When orthorhombic thorium digermanide (ThGe₂) (Cmcm, No. 63) is calculated with r2SCAN, the E_f is -0.65 eV/atom.

When VGe2 (P6222) is calculated with r2SCAN, the E_f is -0.13 eV/atom.

We ran r2SCAN on the (112) surface of Cu3BeSe4 (I-42m) and found that its E_ads(O) from r2SCAN is 1.37 eV, its E_ads of OH (r2SCAN) is 0.03 eV and its E_ads(O) − E_ads(OH) (r²SCAN) is 1.34 eV.

When Co in an interstitial position (Coᵢ) in tetragonal ZnAl₂GeN₄ (I-42m, No. 121) is calculated with r2SCAN, against HSE06's band edges, the donor level below the CBM is 1.17 eV, the acceptor transition level relative to the valence band maximum is 3.81 eV and the deepest defect energy level (above the VBM or below the CBM, whichever is closer) is 1.88 eV.

We ran r2SCAN on La4Mg3Ir2 (P2/m) and found that its E_f is -0.47 eV/atom.

We ran DD-RSH-CAM with spin-orbit coupling on rhombohedral RbHf₂(AsO₄)₃ (R-3c, No. 167) and found that its calculated DD-RSH-CAM Eg(min. direct) − Eg(fundamental) is 0.00 eV.

We ran optB86b-vdW on SiSe (Cmc21) and found that its V/N is 24.3 Å^3/atom.

When a (101) slab of triclinic Pb₁₆Zr₁₂Ti₃OsO₄₈ (P1, No. 1) is calculated with r2SCAN, the surface energy σ is 0.92 J m⁻².

When Th5Ge4Se (Immm) is calculated with r2SCAN+rVV10, the crystallographic density Dx is 9.16 g/cm3, the ΔE vs. competing phases is 9 meV per atom, the energy of cohesion is 6.19 eV/atom and the total DOS at the Fermi energy is 0.42 per eV per atom.

When a F-on-O substitution (F_{O}) in orthorhombic zinc borate phosphate (Zn₃(BO₃)(PO₄)) (Pna2₁, No. 33) is calculated with the study of a defect in HSE06 (on r2SCAN's structures), the HSE06 defect acceptor level above the VBM is 4.06 eV, the depth of the deepest CTL from the closest band edge (HSE06 hybrid functional) is 1.11 eV and the dopant donor ionisation energy from the conduction-band edge calculated with HSE06 is 1.11 eV.

When a (001) slab of triclinic Na₄Ge₂Te₅ (P-1, No. 2) is calculated with r2SCAN+rVV10, the surface energy σ is 0.33 J m⁻².

When triclinic Pt₃V(SO₄)₄ (P-1, No. 2) is calculated with r2SCAN (remark: the magnetic order is undecided), the largest atom-resolved magnetic moment is 2.13 Bohr magnetons and the saturation magnetic polarisation Js is 0.10 T.